[RPBE//r²SCAN+rVV10] a-SiO2 surface at a coverage of 4.1 Si-CH3 nm⁻², etch step (*O)3Si(CH3) + H2O(g) → (*O)3Si(OH) + CH4(g) (H2O replacing CH3), initial d(Si-O) = 1.62, 1.64, 1.67 Å and d(Si-C) = 1.85 Å at the reacting Si, 1.85 Å bond broken, cell area 1.45 nm² (remark: r2SCAN+rVV10 missed its lab check on barriers; may include the release of crowding strain; one patch of a glass that a learned potential made; one site of one small amorphous model): E_a (from the adsorbed state) = 2.16 eV, transition-state energy relative to the separated reactants = 2.11 eV, E(TS) − E(adsorbed products) = 3.21 eV
[HSE06-D3(BJ)//r²SCAN+rVV10 with a CCSD(T) cluster correction] otherwise H-passivated Si(001)-2×1 surface, reaction C2H4(g) → C2H4* (addition to dangling bonds; one C atom bonds to each site) at the two atoms of one dimer (bare Si and bare Si), 2.36 nm² supercell (remark: r2SCAN+rVV10 missed its lab check on barriers): E_a from the adsorbed state = 0.16 eV, transition-state energy relative to the separated reactants = -0.34 eV, barrier for the reverse reaction = 1.94 eV